DFT results

Crystal, Case, Method, Remark, "EB(C 1s) (adsorbate-free surface E_vac = 0, calibrated to one experimental line) [eV]"
α-cristobalite SiO2(101) with 4.9 single silanols per nm², "C atom (bonded to H and 3 C; one of 3 alike) of intact adsorbed Al(iBu)3, coverage 0.61 per nm²", HSE06 ΔSCF on r2SCAN+rVV10 geometries, "its lab check passed, but had no case like this", 289.74